Computed values

In1 Pt1 Sr1 (Pnma, No. 62)
functional: TM
DOS within ~0.4 eV of EF: 0.520 states/eV per atom

NbV3Rh12 (Im-3m)
functional: mBEEF
DOS within ~0.4 eV of EF: 0.597 states/eV per atom

Ag1 Bi1 Sn1 (P-43m, No. 215)
functional: PBEsol
DOS within ~0.4 eV of EF: 0.505 states/eV per atom
Γ-point frequency of the computational cell's topmost phonon branch: 135.2 1/cm

Ta2Sn3S2Se8 (P3m1)
functional: TASK
DOS within ~0.4 eV of EF: 0.265 states/eV per atom